First-principles data

compound & functional & Schottky barrier Φ$_n$ [eV] \\
\hline
Cu(001) on CdF2(110) (fluorite structure) & r2SCAN+rVV10 with HSE06 band edges & 0.74 \\